| Crystal | Space group | Case | Theory | Remark | Result | experimental value |
|---|---|---|---|---|---|---|
| rhombohedral Sc4S | No. 166 | - | r²SCAN | - | unit cell dimension a 3.435 Å; lattice constant c 33.52 Å | - |
| tetragonal Ni2PtFe | No. 123 | - | GGA-PBEsol | - | density of states within about 0.4 eV of the Fermi energy 0.931 states/eV per atom; spin polarization near the Fermi level -54.04 %; maximum local spin moment 3.036 μ_B | - |
| orthorhombic Al4AuPdY2 | No. 38 | (0 1 0) facet, 4.3-Å-thick slab | HSE06 | - | electron work function 3.9 eV | - |
| triclinic Bi2HgSn2 | No. 2 | - | GGA-PBEsol | - | volume 28 Å³ per atom | - |
| tetragonal cobalt(II) telluride | No. 129 | Cl(Te) defect, 1 out of 16 | HSE06 | doubtful: it includes the strain energy of another functional's geometry | energy of substitution 0.4 eV | - |
| YAlCO | P63mc | (11-20) surface, 6.9 Å film | N12-SX | - | E_vac − E_CBM 1.4 eV | - |
| monoclinic Zn5CdTe6 | No. 8 | - | PET-MAD-S 1.6 (machine-learned potential) | - | Voigt–Reuss–Hill shear modulus 21.00 GPa; Young's modulus E in the Hill approximation 54.52 GPa; isotropic Poisson ratio (VRH) 0.298 | - |
| orthorhombic Ba5P4 | No. 64 | (0 0 1) facet, 8.3-Å-thick slab | HSE12s | - | computed E_gap 1.2 eV | - |
| monoclinic ZnSrB2O5 | No. 5 | v(B)[0] defect, 27-atom host supercell | DD-RSH-CAM | doubtful | computed largest gap near EF 5.598 eV | - |
| InAg2Y | - | film, in (110) orientation,, ≈10 Å thick, Ag → Cu substitution at the outermost Ag sites | r²SCAN | - | density of states within about 0.2 eV of the Fermi energy 0.518 states/eV per atom | - |
| V3Cr5 | P4/mmm | (110) surface, 10.1 Å film | LDA | - | electron work function 5.0 eV | - |
| NiO2F | C2221 | (110) surface, 4.0 Å film | GGA-PBEsol | - | magnetic moment 0.2 μ_B/atom | - |
| orthorhombic AlZr3O | No. 63 | - | HSE06 | - | density of states within about 0.4 eV of the Fermi energy 0.432 states/eV per atom | - |
| rhombohedral HfGaAlMgO6 | No. 146 | - | WC | doubtful: it includes the strain energy of another functional's geometry | formation energy referenced to the R3 phases of MgGa2HfO6 and MgAl2HfO6 3.939 meV atom⁻¹ | - |
| trigonal Rh7Ir2 | No. 162 | (11-20) facet, 9.3-Å-thick slab | LDA | doubtful: it includes the strain energy of another functional's geometry | E_surf 3.2 J/m2 | - |
| RbSb | P212121 | (100) surface, 10.8 Å film | GGA-PBEsol | - | computed E_gap 0.2 eV | bulk RbSb (P212121): band gap 0.88 eV |
| HfPdSi | P31m | neutral Pd-on-Si antisite (next to 3 Hf and 6 Pd), 27-atom cell | r2SCAN+rVV10+SOC | doubtful: the average over energy may be far from the value at the Fermi level itself, and can even change the other way | density of states within about 0.4 eV of the Fermi energy 0.409 states/eV per atom | - |
| orthorhombic GaAg3Ba4 | No. 25 | v(Ag)[0] defect (site 1 of 3), 32-atom host supercell | GGA-PBEsol | - | density of states within about 0.4 eV of the Fermi energy 0.840 states/eV per atom | - |
| trigonal IrGe4 | No. 152 | Be(Ir) defect, 1 out of 6 | r²SCAN | - | energy of substitution 3.3 eV | - |
| MnP-type iridium monosilicide | - | - | LDA | - | density of states within about 0.2 eV of the Fermi energy 0.446 states/eV per atom | - |
| hexagonal Ir3HfCa2 | No. 194 | (10-10) facet, 4.9-Å-thick slab | GGA-PBEsol | - | E_surf 1.5 J/m2 | - |
| monoclinic SnPb4S5 | No. 12 | S(i)[0] defect, 30-atom supercell, elemental reference states | HSE06 | doubtful: it includes the strain energy of another functional's geometry | defect formation energy 1.4 eV | - |
| monoclinic PtZrSSe3 | No. 8 | nanosheet, 1-layer slab | LDA | doubtful | E_vac − E_CBM 4.9 eV | - |
| Hf3Zr2Se10 | C2/m | - | rVV10 | - | bulk elastic modulus 36 GPa | - |